## Al2 Ta1 V1 [P4/mmm, No. 123]
DFT-r2SCAN results
plasma energy ħω_p: 3.82 eV
rms band velocity at the Fermi level: 4.76 ×10⁵ m/s
ρ·λ: 18.5 ×10⁻¹⁶ Ω m²
minimum plasma frequency: 2.70 eV
highest plasma frequency ω_p in any direction: 5.41 eV
resistivity × MFP along the best axis: 9.93 ×10⁻¹⁶ Ω m²

## CsCl-type TbCd
DFT-r2SCAN results
plasma energy ħω_p: 4.02 eV
rms band velocity at the Fermi level: 3.80 ×10⁵ m/s
ρ·λ: 13.2 ×10⁻¹⁶ Ω m²
spin polarization of the current: -6 %